{"formula": "KMg₂BO₃Br₂", "sg": "R32", "xc": "GGA-PBEsol", "effective mass of electrons [m_0]": 0.44}
{"formula": "rhombohedral perovskite BiAlO₃", "xc": "LAK", "theoretical bandgap [eV]": 3.65}
{"formula": "InAl₂SbAs₂", "sg": "Cm", "xc": "PET-OMat-S (machine-learned potential)", "modulus of rigidity (Hill average) [GPa]": 30.19, "aggregate Young's modulus Y (VRH) [GPa]": 76.43, "Poisson's ratio (Hill)": 0.266, "Vickers hardness (empirical model) [GPa]": 4.559, "longitudinal wave velocity of the polycrystalline aggregate [km/s]": 4.620, "S-wave velocity of the polycrystalline material [km/s]": 2.609}
{"formula": "fergusonite LuNbO₄", "case": "ε_biax = +2% in the (001) plane, all other strains zero", "xc": "HSE06+BSE", "remark": "doubtful", "electron–hole binding energy of the lowest direct excitonic state [eV]": 0.842, "energy of the lowest optically active exciton [eV]": 4.793, "refractive index at 589 nm including excitonic effects": 2.215}